Computed values

Crystal  Space group  Case  Theory  Remark  Result
YSc4N5  C2/m  (100) surface, 18.8 Å film  MACE-MPA-0 (machine-learned potential)  -  surface energy 2.55 J/m2
germanium oxide  -  (001) surface slab, approx. thickness 9 Å, S instead of the outermost O  PBE  -  density of states within about 0.2 eV of the Fermi level 0.082 states/eV per atom
LaYTa2O8  P2, monoclinic  -  MS2  doubtful: it includes the strain energy of another functional's geometry  energy of mixing from YTaO4 and LaTaO4 in the P2/c structure 12.23 meV/atom
pyrite-type zinc diselenide  -  (110)-oriented surface, slab thickness = 8.8 Å  PBEsol  -  mean distance to the nearest neighbour 2.429 Å; distance between the film's outermost nuclei 8.718 Å; shortest distance between two atoms 2.369 Å
LiAlF4  -  (110) film, about 9 Å thick, with Cl for the outermost F  PBEsol  -  electron affinity 2.90 eV
Bi3Se4  R-3m, rhombohedral  substitutional phosphorus impurity at the selenium site (6-fold site), 25% P-doped  PBE+D3(BJ)  -  density of states within about 0.4 eV of the Fermi level 0.036 states/eV per atom
CoNiCdGe  P4mm, tetragonal  (110)-oriented surface, slab thickness = 4.0 Å  MACE-MPA-0 (machine-learned potential)  -  surface energy 0.90 J/m2
SbVC2  R3m, rhombohedral  2D form, 1-layer  HSE06  doubtful: the step to a band edge, which was taken from another method's bands, may not hold here  theoretical band gap 1.09 eV
manganese bismuthide  P63/mmc, hexagonal  (10-10)-oriented surface, slab thickness = 7.3 Å  r2SCAN  -  work function 4.40 eV
In6Al  C2/m, monoclinic  (001)-oriented surface, slab thickness = 9.4 Å  r²SCAN+D3(BJ)-ATM  doubtful  density of states within about 0.2 eV of the Fermi level 0.464 states/eV per atom
Pb4SnSe5  I4/mmm, tetragonal  (110)-oriented surface, slab thickness = 6.1 Å  PET-MAD-S 1.6 (machine-learned potential)  -  surface energy 0.15 J/m2
Ta2VC3  Immm, orthorhombic  -  PET-OMat-S (machine-learned potential)  -  volume 10.6 Å³/atom